Computed values

formula & space group & functional & average distance from the Ba site to its 10 nearest neighbors [Å] \\
\hline
BaO4 & P2/m & rVV10 & 2.829 \\